First-principles data

Ag6MnCl12 (R-3, #148), (0001) surface
functional: r²SCAN+rVV10
E_vac − EF: 6.58 eV

Zr3O (P6_322, #182), (11-21) surface
functional: r²SCAN
E_surf: 1.77 J m⁻²

Y7Cu3Te12 (P1, #1)
functional: perturbation theory (r²SCAN)
electronic relative permittivity εel provided to AMSET: 9.5

ZnZr8N4 (I4/m, #87)
functional: r²SCAN
ρ: 6.71 g/cc
formation energy with respect to competing phases: 75 meV per atom
cohesive energy: 6.34 eV per atom
electronic density of states at the Fermi level N(EF): 0.59 per eV per atom

MnRh3 (Pm-3m, #221)
functional: phonons alone in PBEsol, with the spins held in order, at 300 K
electron mean free path due to electron-phonon scattering at room temperature: 4.1 nm
ρph(300 K): 18.75 micro-ohm cm

HfNb2C3 (I4/mmm, #139), (110) surface
functional: r²SCAN
E_surf: 1.63 J m⁻²

MgBeSn2P4 (I-4), temperature: 900, carriers: electrons, doping: 19
functional: phonons at Γ and the response to a field (r²SCAN+rVV10)
relative permittivity εr (static, AMSET input): 11.4
effective polar-optical-phonon (POP) energy: 43 meV

BaSr2MgSi2O8 (P-3m1, #164)
functional: HSE
theoretical minimum vertical gap between the valence and conduction bands: 6.90 eV

ZnIn2SnP4 (I-4, #82)
functional: evGW0 from r²SCAN
Eg^dir (evGW₀): 1.59 eV

Ca6AlCr3Si6O24 (C2/c)
functional: r²SCAN+U
ρ: 3.78 g/cc
formation energy with respect to competing phases: 1 meV per atom

Y3As2Te (P-3m1, #164)
functional: phonons alone in r²SCAN, at 300 K
electron mean free path λ at room temperature (r2SCAN): 15.4 nm

Ti3Al (P6_3/mmc, #194)
functional: r²SCAN
minimum over directions of the phonon-limited resistivity ρ at room temperature (r2SCAN, with SOC correction if any): 27.92 micro-ohm cm